Nb2AlC (niobium aluminum carbide) (R-3m) was studied in PET-OMat-S (machine-learned potential), where its lowest ω_opt(Γ) (< 0 if imaginary) equals 159.3 cm^-1.